Calculated properties

| Crystal | Functional | Remark | Shortest bond from adsorbate H to surface Ru [Å] | Shortest bond from adsorbate C to surface Ru [Å] | Longest C-C bond length within the adsorbate [Å] | Longest C-H bond length within the adsorbate [Å] |
|---|---|---|---|---|---|---|
| cyclo[C(CH₂CH₃)CH₂CH₂CH₂CH₂]* on Al/Ru-terminated RuAl(110) | rev-vdW-DF2 | some starts fell apart, so it may be short-lived | 1.77 | 2.24 | 1.55 | 1.26 |